Calculated properties

orthorhombic GdMnFeO₅ (No. 55), (1 0 0) face by r2SCAN → ionisation energy 5.18 eV
trigonal CoBO₃ (No. 163), (101̄2) face, no spin by r2SCAN → ionisation energy 7.09 eV
monoclinic Sc₁₀O₆Se₉ (No. 12), (1 1 1̄) face by r2SCAN+rVV10 → ionisation energy 5.43 eV
Cs2RbAsTe3 (C2/c), (110) surface by r2SCAN+rVV10 → ionisation energy 4.23 eV
monoclinic ScSbO₄ (No. 14), (1 1 1̄) face by r2SCAN → ionisation energy 7.77 eV
trigonal ScSnSe₃ (No. 162), (0001) face by r2SCAN+rVV10 → ionisation energy 5.87 eV
AlTeBr (Pbca), (001) surface by r2SCAN+rVV10 → ionisation energy 6.95 eV
orthorhombic RbAgCdTe₂ (No. 62), (1 0 0) face by r2SCAN+rVV10 → ionisation energy 3.27 eV